DFT results

DFT-PBEsol run on Mn4Pd8MgZnBi2 (C2/m) finished: mean distance d_avg of the 8 nearest atoms from the Zn site = 2.635 Å